We ran HSE06@PBE on CsRbZrCl₆ (F4̄3m, cubic) (-0.8% [110] uniaxial strain) and found that its theoretical VBM–CBM gap is 5.3 eV.
We ran HSE06 hybrid DFT on Ba₂SnTiO₆ (P4/mmm, tetragonal) and found that its theoretical VBM–CBM gap is 3.1 eV.
We ran SevenNet-l3i5 (machine-learned potential) on TiW₂HfSi₄ (Pmm2, orthorhombic) and found that its G_VRH is 47.92 GPa, its aggregate Young's modulus Y (VRH) is 129.1 GPa, its polycrystalline Poisson's ratio ν (Hill average) is 0.347, its longitudinal wave velocity of the polycrystalline aggregate is 4.684 km s⁻¹, its polycrystalline shear wave velocity is 2.268 km s⁻¹ and its Debye temperature from elastic constants is 302.8 K.
We ran rev-vdW-DF2 on W₂S₃Te (P3m1, trigonal) and found that its crystal density is 8.352 g/cm^3, its avg. NN distance r_NN is 2.476 angstrom, its cell length a is 3.256 angstrom, its unit-cell parameter c is 25.61 angstrom and its mean bond length between the W site and its 6 nearest neighbours is 2.501 angstrom.
We ran MACE-MPA-0 (machine-learned potential) on TaWN₂ (Imm2, orthorhombic) (sheared by +4.5% between the [100] and [001] axes) and found that its E_strained − E_unstrained is 9.201 meV per atom and its stress in shear is 6.424 GPa.
We ran PBE+D4 on TlCu₇O₄ (C2/m, monoclinic) (remark: doubtful: it includes the strain energy of another functional's geometry) and found that its formation energy per atom is -0.4 eV/atom.
We ran DFT (PBEsol) on Zn₂HfGeO₆ (R3, rhombohedral) and found that its harmonic mean of the directional hole effective masses is 3.465 m₀.
We ran r2SCAN meta-GGA on TaNb₃O₈ (Cmmm, orthorhombic) (remark: doubtful: this method may have relaxed the cell to another structure than the given one) and found that its volume per atom is 12 Å³ per atom.
When Ag₂Cu₃NiSn₂ (Pm, monoclinic) (+2% [001] uniaxial strain) is calculated with DFT (PBEsol), the D(E) averaged from about 0.2 eV below to about 0.2 eV above E_F is 0.356 states/eV per atom, the E_strained − E_unstrained is 1.908 meV per atom and the uniaxial tensile stress (negative in compression) is 1.931 GPa.
When KMgAs (P4/nmm, tetragonal) (under biaxial strain of +3% in the (100) plane, other dimensions fixed) is calculated with DFT-LDA, the theoretical smallest direct gap is 0.672 eV.
When columbium carbide (NbC) (F4̄3m, cubic) is calculated with DFT (PBEsol), the D(E) averaged from about 0.2 eV below to about 0.2 eV above E_F is 0.495 states/eV per atom and the Fermi-surface average of v_F is 5.382 10⁵ m/s.
We ran DFT (PBEsol) on CdMnTe₂ (P3m1, trigonal) (at 1.5 GPa) and found that its net magnetic moment μ is 1.2 μB per atom.
We ran SevenNet-0 (machine-learned potential) on LaTiO₂Te (P4/mmm, tetragonal) and found that its formation energy per atom is -1.9 eV/atom.
We ran DFT (PBEsol) on Ga₄SeS₃ (Pm, monoclinic) and found that its harmonic mean of the directional hole effective masses is 0.535 m₀.
We ran DFT (PBEsol) on Li₄Fe₃NiO₈ (R3̄m, rhombohedral) ((0001)-plane biaxial strain: -3.6%) (remark: doubtful) and found that its net magnetic moment μ is 0.3 μB per atom.
When a two-dimensional crystal of In₂ClBr (+2% equibiaxial in-plane strain) is calculated with DFT (PBEsol) (remark: doubtful), the EA is 2.8 eV.
We ran GFN1-xTB (tight binding) on Ga₆P₄SbAs (Cm, monoclinic) and found that its Debye temperature from elastic constants is 323.2 K.
When Mn₂FePd₃ (Cmmm, orthorhombic) (sheared by +1.8% between the [100] and [001] axes) is calculated with DFT-LDA, the net magnetic moment μ is 1.8 μB per atom.
We ran DFT-LDA on InScO₃ (R3c, rhombohedral) and found that its G_VRH is 74.01 GPa, its aggregate Young's modulus Y (VRH) is 196.4 GPa, its C11 is 315.5 GPa, its C12 is 168.2 GPa and its C13 is 130.2 GPa.
When Fe₄AsP (P4mm, tetragonal) is calculated with revPBE, the D(E) averaged from about 0.4 eV below to about 0.4 eV above E_F is 0.962 states/eV per atom and the max. atomic spin moment m_s is 1.965 μ_B.
We ran PW91+U on manganese thiochromite (MnCr₂S₄) (C2/m, monoclinic) (ε = +2.4% along [010], all other strain components zero) and found that its net magnetic moment μ is 0.1 μB per atom. In experiments on unstrained MnCr2S4 (spinel, Fd-3m), the saturation moment per atom is 0.186 μB (low temperature, canted Mn sublattice).
When TiTaNbC3 (I4mm) (+0.8% biaxial strain in the (001) plane) is calculated with r2SCAN meta-GGA, the out-of-plane strain normal to (001) is -0.326 %.
When Al₄PAs₃ (R3m, rhombohedral) is calculated with r2SCAN meta-GGA, the harmonic mean of the directional hole effective masses is 0.305 m₀.
When CdLiBi (P4/nmm) is calculated with PET-OMat-S (machine-learned potential), the volume per atom is 24 Å³ per atom.